Compound & Case & Theory & Remark & Result \\
\hline
migration of the P atom deeper into CoSi2 at its Si-terminated (111) surface & starting at the energetically preferred surface site and ending at the preferred site in the first 2.58 Å below the surface, 2.0 P atoms/nm² & RPBE + harmonic transition-state theory on rescaled rev-vdW-DF2 geometries and vibrations & not checked against measurements; the thin clean slab is slightly more stable with its upper planes slid; the saddle leads to a state with a displaced host atom & log₁₀(k/s⁻¹) at 200 °C -21.2; log₁₀(k/s⁻¹) at 300 °C -15.3; log₁₀(k/s⁻¹) at 400 °C -11.2 \\
amorphous MgSiO3 network & reaction Mg-O + NH3 → Mg-NH2 + H-O of one molecule with one Mg-O bond, reacting bond 1.88 Å, picked for a low product, attacked Mg CN(O) = 4, leaving O CN = 1 Si + 2 Mg, angles to the bond 118°/119° & transition-state theory on r²SCAN+rVV10 & not checked against measurements; a learned potential made the glass; other bonds change too; may be several orders of magnitude too high; the search is unsure in glasses with a metal; the attacked bond doesn't fully break; no tunnelling or back reaction & log₁₀ of the elementary-step rate constant in s⁻¹ once the molecule has reached the bond, at 25 °C -22.3; log10(r/s⁻¹) for the per-bond rate r at 25 °C and an equilibrium gas pressure of 1 bar -22.3 \\